First-principles data

| formula | symmetry | system | method | result |
|---|---|---|---|---|
| In2SnI4 | C2/m | - | DFT-PBEsol | lowest Γ-point phonon frequency excluding acoustic modes (imaginary reported as negative) 30.02 cm-1 |
| Ag2ReCl6 | Fm-3m, #225 | - | DFT-r2SCAN | optical absorption threshold at 10 per micron 2.853 eV; R at 589 nm 17.38 %; refractive index at a wavelength of 589 nm 2.429; imaginary refractive index (589 nm) 0.038; refractive index at a wavelength of 193 nm 2.080; imaginary refractive index (193 nm) 1.023 |
| Ti2W3Sn | Cmmm, #65 | - | DFT-r2SCAN | ΔHf 0.21 eV per atom |
| IrAgCu2 | P2/m, #10 | - | DFT (LDA) | ΔHf 0.26 eV per atom |
| SrCuNiP2 | C2, #5 | - | DFT-PBEsol | ΔHf -0.74 eV per atom |
| MgHg2ZnTe4 | P-4m2, #115 | under uniaxial strain of -0.5% in the [001] direction | DFT-PBEsol | electron effective mass m* 0.04 mₑ |
| AgCu3Al6 | P3m1, #156 | - | DFT-HSE06 | lowest Γ-point phonon frequency excluding acoustic modes (imaginary reported as negative) 66.64 cm-1 |
| Ti2FeIr2PdZn2 | P-4m2 | - | DFT-HSE06 | V/N 13.7 Å^3/atom |
| Hf3GeC2 | P63/mmc, #194 | - | PET-MAD-S 1.6 (machine-learned potential) | bulk modulus B0 176 GPa |
| C10H2I2O2S2 | P21/c, #14 | pressurized to 1.5 GPa | optB88-vdW | harmonic mean of the directional hole effective masses 1.293 mₑ |
| Sc6Bi2P | P-62m, #189 | - | DFT-r2SCAN | R at 589 nm 41.36 %; refractive index at a wavelength of 589 nm 2.340; imaginary refractive index (589 nm) 2.192; refractive index at a wavelength of 193 nm 1.164; imaginary refractive index (193 nm) 2.242 |
| MoCr4Ga | F-43m | - | DFT-r2SCAN | DOS near EF (about ±0.2 eV) 0.563 states/eV per atom; Voigt–Reuss–Hill shear modulus 102.8 GPa; VRH-averaged elastic modulus E 270.0 GPa; C11 360.1 GPa; C12 179.7 GPa; C44 112.3 GPa |